Simulation summary

ordered Sn<sub>0.5</sub>Si<sub>0.5</sub>Pb<sub>7</sub> (R3m) was studied in DFT (PBEsol), where its volume equals 39 Å³/atom.

VPt2S6 (P-3m1) (at 2 GPa) was studied in PBEsol+DMFT, where its largest local d moment surviving at long times in the paramagnet equals 1.153 Bohr magnetons, its maximum equal-time d-shell moment equals 2.033 Bohr magnetons and its quasiparticle mass renormalisation equals 2.006.